the first transition state in the aqueous cleavage of the Si-C bond of Si(OH)2F-CH3 (a cluster model of a low-k organosilicate) by OH⁻ with N(CH3)4⁺ (3 further explicit waters, etchant at 1 mol/L, its parts already together, associative path; at this point: Si-O forms) was studied in B3LYP-D4/C-PCM, where its silicon–carbon separation along the bond to the leaving group equals 1.857 Å, its magnitude of the imaginary frequency ν‡ equals 127 1/cm, its forming Si–O bond distance equals 2.438 Å and its angle of the bond being formed to the leaving-group bond equals 84 degrees.
the first transition state in the aqueous cleavage of the Si-C bond of Si(OH)2F-CH2SiH3 (a cluster model of SiC or SiCO) by F⁻ with NH4⁺ (3 further explicit waters, etchant at 1 mol/L, its parts already together, associative path; at this point: Si-F forms) was studied in B3LYP-D4/C-PCM, where its silicon–carbon separation along the bond to the leaving group equals 1.859 Å, its magnitude of the imaginary frequency ν‡ equals 123 1/cm, its forming Si–F bond distance equals 2.208 Å and its angle of the bond being formed to the leaving-group bond equals 85 degrees.
Within ωB97X-D3(BJ), the product complex of the gas-phase reaction Ru(dmpd)2 + SiH(NH2)3 → RuH(dmpd) + Si(NH2)3(CH(C(CH2)(CH3))2) (singlet; second reactant: a molecular model of a hydride on nitride; surface modeled: silicon nitride; dmpd: 2,4-dimethylpentadienyl) is found to have a d(Si–C) for the bond formed by the reaction of 1.88 Å and a MBO(Si–C) for the bond formed during the reaction of 1.00.
the second transition state in the aqueous cleavage of the Si-C bond of SiF3-C≡CH (a cluster model of a low-k film, as made or after a plasma) by water (3 further explicit waters, in pure water, associative path; at this point: H transfer) was studied in B3LYP-D4/C-PCM, where its silicon–carbon separation along the bond to the leaving group equals 1.840 Å and its magnitude of the imaginary frequency ν‡ equals 475 1/cm.
Within ωB97X-D3(BJ), the gas-phase reaction Ru(C2H5)Cp(CO)2 + Si(OH)3(Si(OH)3) → Ru(Si(OH)3)(C2H5)(CO)2 + Si(OH)3(cyclo[CHCHCHCHCH]) (second reactant: a molecular model of an oxygen vacancy, which is an Si-Si bond; surface modeled: silica) is found to have a new Si–C bond length in the second product of 1.88 Å, a MBO(Si–C) for the new bond in the second product of 0.95 and a charge on the silicon centre in the second product by Hirshfeld partitioning of 0.52 e.
the second intermediate in the aqueous cleavage of the Si-C bond of SiF3-CH=CH2 (a cluster model of a low-k film, as made or after a plasma) by water (3 further explicit waters, in pure water, associative path; at this point: adduct) was studied in B3LYP-D4/C-PCM, where its silicon–carbon separation along the bond to the leaving group equals 1.870 Å, its interatomic distance between Si and O in the new bond equals 1.701 Å and its angle between the newly formed bond and the leaving-group bond equals 122 degrees.
Within B3LYP-D4/C-PCM, the fourth intermediate in the aqueous cleavage of the Si-C bond of SiF3-CH2SiH3 (a cluster model of SiC or SiCO) by NH2O⁻ (3 further explicit waters, etchant at 1 mol/L, associative path; at this point: adduct) is found to have a silicon–carbon separation along the bond to the leaving group of 1.930 Å.
the transition state of the gas-phase ligand exchange Ni(CH2CHCH2)Cp + SiCl4 → NiCpCl + SiCl3CH2CHCH2 (via the spin-triplet route) was studied in ωB97X-D3(BJ), where its forming Si–C bond length equals 2.63 Å and its Si–C Mayer bond order (forming bond) equals 0.34.
Within ωB97X-D3(BJ), the reactant complex of the gas-phase reaction Mo(cyclo[CH2CHCHCHCHCHCH])(CO)2 + Si(CH3)(OSiH3)3 → Mo(cyclo[CH2CHCHCHCHCHCH])(Si(OSiH3)3)(CH3)(CO)2 (singlet; second reactant: a molecular model of a methyl; surface modeled: a low-k organosilicate) is found to have a Si-C internuclear distance for the bond broken in going from reactants to products of 1.84 Å, a Mayer bond order (MBO) of the Si–C bond cleaved during the reaction of 1.22, a d(Mo–Si) for the bond formed by the reaction of 4.39 Å, a MBO(Mo–Si) for the bond formed during the reaction of 0.00, a d(Mo–C) for the bond formed by the reaction of 4.74 Å and a MBO(Mo–C) for the bond formed during the reaction of 0.00.
the first intermediate in the aqueous cleavage of the Si-C bond of SiF3-C6H5 (a cluster model of a low-k film, as made or after a plasma) by F⁻ (3 further explicit waters, etchant at 1 mol/L, associative path; at this point: adduct) was studied in B3LYP-D4/C-PCM, where its silicon–carbon separation along the bond to the leaving group equals 1.869 Å.
Within ωB97X-D3(BJ), the gas-phase ligand exchange SiH(CH2CH3)2(CH3) + Zn(C2H5)2 → SiH(CH2CH3)3 + Zn(C2H5)(CH3) is found to have a Si-C bond length in the first product (bond formed by the reaction) of 1.88 Å, a Mayer's bond order for the new silicon-carbon bond in the first-listed product of 1.08, a q_Si (Hirshfeld, product 1) of 0.34 e, a new Zn–C bond length in the second product of 1.94 Å, a MBO(Zn–C) for the new bond in the second product of 1.01 and a charge on the zinc centre in the second product by Hirshfeld partitioning of 0.48 e.
the transition state for the gas-phase ligand-exchange reaction InH(CH<sub>3</sub>)<sub>2</sub> + SiH<sub>4</sub> → InH<sub>2</sub>(CH<sub>3</sub>) + SiH<sub>3</sub>CH<sub>3</sub> (singlet-state reaction) was studied in ωB97X-D3(BJ), where its forming Si–C bond length equals 2.23 Å and its Si–C Mayer bond order (forming bond) equals 0.63.
Within B3LYP-D4/C-PCM, the intermediate in the aqueous cleavage of the Si-C bond of SiF3-CH2CH2SiH3 (a cluster model of SiC or SiCO) by HF (3 further explicit waters, etchant at 1 mol/L, associative path; at this point: adduct) is found to have a silicon–carbon separation along the bond to the leaving group of 1.868 Å.
the second transition state in the aqueous cleavage of the Si-C bond of Si(OH)3-CH2F (a cluster model of a low-k film, as made or after a plasma) by HF (3 further explicit waters, etchant at 1 mol/L, associative path; at this point: Si-C breaks and H transfer) was studied in B3LYP-D4/C-PCM, where its silicon–carbon separation along the bond to the leaving group equals 2.418 Å and its magnitude of the imaginary frequency ν‡ equals 874 1/cm.
Si(CH<sub>3</sub>)<sub>4</sub> + SiF<sub>2</sub> → CH<sub>3</sub>Si(CH<sub>3</sub>)<sub>2</sub>SiF<sub>2</sub>CH<sub>3</sub> (insertion, gas phase) was studied in ωB97X-D3(BJ), where its length of the first reactant's silicon–carbon bond undergoing reaction equals 1.88 Å, its Mayer bond order of the first reactant's reacting silicon–carbon bond equals 1.12 and its Hirshfeld atomic charge on silicon in reactant 1 equals 0.39 e.
Within ωB97X-D3(BJ), an intermediate of the gas-phase silylation Mo(CH2CHCH2)Cp(CO)2 + Si2Cl6 → Mo(SiCl3)Cp(CO)2 + SiCl3CH2CHCH2 (singlet, whose only reacting bonds are the old Mo-C and the new Mo-Si, off the path) is found to have a d(Si–C) for the bond formed by the reaction of 3.04 Å and a MBO(Si–C) for the bond formed during the reaction of 0.00.